HSE06 ΔSCF gives a Si atom (bonded to 1 H at 1.67 Å and 4 Si at 2.34 to 2.47 Å; bonded to the added H; 6.5 Å into the Si from the interface) at interstitial H (charge -1; 7.4 Å into the Si from the interface) in a stack of Si4O5N2 on (001)-oriented Si (remark: atoms' shifts narrowly missed their lab check; one small model of the interface; the frozen core made Si's shifts 12% too large in test molecules) a XPS binding-energy shift of Si 2p from the same atom's defect-free value of -0.47 eV.

PBEsol ΔSCF on HSE06 geometries gives a Si atom (bonded to 1 O at 1.66 Å and 3 Si at 2.34 to 2.40 Å; 5.3 Å from the defect's centre; 0.7 Å into the Si from the interface) at interstitial H (charge +1; 0.1 Å into the amorphous SiO2 from the interface) in a stack of SiO2 on (110)-oriented Si (remark: atoms' shifts narrowly missed their lab check; one small model of the interface; the frozen core made Si's shifts 12% too large in test molecules) a XPS binding-energy shift of Si 2p from the same atom's defect-free value of 0.20 eV, a Si 2p chemical shift due to initial-state effects, relative to the same atom in the defect-free system of 0.22 eV and a final-state (screening) contribution to the Si 2p binding energy shift relative to the same atom in the defect-free structure of -0.02 eV.

PBEsol ΔSCF on HSE06 geometries predicts that a Si atom (bonded to 4 Si at 2.34 to 2.38 Å; 2.7 Å from the defect's centre; 1.8 Å into the Si from the Si/SiO2 interface at the channel's upper face) at interstitial H (charge -1; 0.9 Å into the Si from the Si/SiO2 interface at the channel's upper face) in a stack of HfO2/SiO2 gate stack on Si(001) (remark: atoms' shifts narrowly missed their lab check; one small model of the interface; the frozen core made Si's shifts 12% too large in test molecules) has a XPS binding-energy shift of Si 2p from the same atom's defect-free value of -0.68 eV, a Si 2p chemical shift due to initial-state effects, relative to the same atom in the defect-free system of -0.67 eV and a final-state (screening) contribution to the Si 2p binding energy shift relative to the same atom in the defect-free structure of -0.01 eV.

PBEsol ΔSCF on HSE06 geometries predicts that a Si atom (bonded to 3 N at 1.74 to 1.82 Å and 1 Si at 2.44 Å; 1.8 Å from the defect's centre; 4.6 Å into the amorphous Si3N4 from the interface at the metal face (0001) of Al0.25Ga0.75N) at an N vacancy (charge +1; 5.3 Å into the amorphous Si3N4 from the interface at the N face (000-1) of Al0.25Ga0.75N) in a stack of Si3N4/Al0.25Ga0.75N stack with interfaces on the polar Al0.25Ga0.75N faces (remark: atoms' shifts narrowly missed their lab check; one small model of the interface; includes a wider rearrangement of the stack; the frozen core made Si's shifts 12% too large in test molecules) has a XPS binding-energy shift of Si 2p from the same atom's defect-free value of -0.87 eV, a Si 2p chemical shift due to initial-state effects, relative to the same atom in the defect-free system of -0.48 eV and a final-state (screening) contribution to the Si 2p binding energy shift relative to the same atom in the defect-free structure of -0.39 eV.

PBEsol ΔSCF on HSE06 geometries predicts that a Si atom (bonded to 4 O at 1.58 to 1.79 Å; 2.3 Å from the defect's centre; 6.2 Å into the amorphous SiO2 from the other interface) at an O vacancy (charge +2; 6.2 Å into the amorphous SiO2 from the interface) in a stack of m-HfO2(001) on a-SiO2 (remark: atoms' shifts narrowly missed their lab check; one small model of the interface; includes a wider rearrangement of the stack; not converged with the cell's size; the frozen core made Si's shifts 12% too large in test molecules) has a silicon 2p binding energy minus its average over the interior of the amorphous SiO2 lacking the defect of 1.37 eV, an initial-state (IS) core-level shift ΔE_IS of Si 2p, with the mean binding energy inside the defect-free amorphous SiO2 taken as zero of 1.52 eV and a total minus initial-state Si 2p BE shift, both measured from the mean line inside the amorphous SiO2 with the defect absent of -0.15 eV.

r²SCAN ΔSCF on HSE06 geometries predicts that a Si atom (bonded to 1 F at 1.61 Å and 3 Si at 2.34 to 2.40 Å; bonded to the added F; 0.7 Å into the Si from the interface) at a Si dangling bond (backed by three Si) with added F (charge 0; 0.1 Å into the amorphous HfO2 from the interface) in a stack of HfO2 on Si(001) (remark: atoms' shifts narrowly missed their lab check; one small model of the interface; the frozen core made Si's shifts 12% too large in test molecules) has a XPS binding-energy shift of Si 2p from the same atom's defect-free value of 1.08 eV.

r²SCAN ΔSCF on HSE06 geometries gives a Si atom (bonded to 3 O at 1.62 to 1.66 Å and 1 Si at 2.47 Å; 1.3 Å from the defect's centre; 5.6 Å into the amorphous SiO2 from the interface) at an O vacancy (charge 0; 5.6 Å into the amorphous SiO2 from the interface) in a stack of SiO2 on Si0.5Ge0.5(001) pseudomorphic to Si (remark: atoms' shifts narrowly missed their lab check; one small model of the interface; the alloy is an ordered stand-in; the frozen core made Si's shifts 12% too large in test molecules; includes this model's interface dipole) a ΔBE(Si 2p) vs. the interior average of defect-free Si0.5Ge0.5 of 3.82 eV.

r²SCAN ΔSCF on HSE06 geometries gives a Si atom (bonded to 2 O at 1.62 to 1.63 Å, 1 N at 1.73 Å and 1 Si at 2.38 Å; 1.4 Å from the defect's centre; 0.5 Å into the amorphous SiO2 from the interface) at an O vacancy (charge 0; 0.4 Å into the amorphous SiO2 from the interface) in a stack of SiO2/Si3N4 (remark: atoms' shifts narrowly missed their lab check; one small model of the interface; the frozen core made Si's shifts 12% too large in test molecules; includes this model's interface dipole) a silicon 2p binding energy minus its average over the interior of the amorphous Si3N4 lacking the defect of 0.12 eV.